Calculations on FePtPdNi5 in Amm2 with PBEsol yield an a of 3.590 Å, a unit cell dimension b of 7.177 Å and a lattice parameter c of 7.297 Å.
With HSE06, we obtain for Pd8PtTe6 in Cm (two solute atoms near each other) a D(E) averaged from about 0.4 eV below to about 0.4 eV above E_F of 0.438 states/eV per atom.
With r²SCAN, we obtain for the (010) surface of V3WRu2 in Cmmm (6.4 Å film) an average nearest-neighbor distance of 2.543 Å, a slab thickness between the outermost nuclei of 4.179 Å and a minimum distance between any two atoms of 2.518 Å.
Calculations on PtZn3 in C2/m with BEEF-vdW yield a D(E) averaged from about 0.4 eV below to about 0.4 eV above E_F of 0.289 states/eV per atom.
With optB88-vdW, we obtain for substitutional tungsten on the niobium site (W_Nb) in Mg3Nb6O11 in P-3m1 (1-in-12 replacement) a computed energy of the lowest unoccupied state relative to the highest occupied state of 0.000 eV.
Calculations on substitutional aluminum on the tin site (Al_Sn) in Ag2FeSnS4 in Fmm2 (1-in-4 replacement) with r²SCAN (remark: doubtful) yield a net spin magnetisation per cell of 0.091 μB and a largest atomic spin magnetic moment of 3.447 μB.
With SCAN, we obtain for Co4Se3S5 in R3 (remark: doubtful: it includes the strain energy of another functional's geometry) a ΔH_mix relative to CoS2 (Pa-3) and CoSe2 (Pa-3) of 107.2 meV atom⁻¹.
Calculations on a neutral tin-on-platinum antisite (Sn_Pt) in SnPtS3Se in Cm (vs. pure elements, 36 atoms/cell) with r2SCAN+D3(BJ)-ATM yield a formation energy of -0.3 eV.
With PBEsol+D3(BJ), we obtain for a neutral missing beryllium atom (V_Be) in RbBeCl3 in Cmc21 (30 atoms per supercell) a computed widest band gap in the vicinity of the Fermi level of 2.592 eV and a computed energy of the lowest unoccupied state relative to the highest occupied state of 2.592 eV.
Calculations on Mg2TaN3 in C2/m with r2SCAN+rVV10 yield an average electron effective mass of 0.41 m0.
With MACE-MPA-0 (machine-learned potential), we obtain for BaCaPt in P4/nmm (remark: without LO-TO splitting) a maximum zone-center phonon frequency (no LO-TO splitting) of 220 cm⁻¹.
Calculations on In3AlGa2As3Sb3 in P31m with vdW-DF2 yield a V/N of 33 Å³ per atom.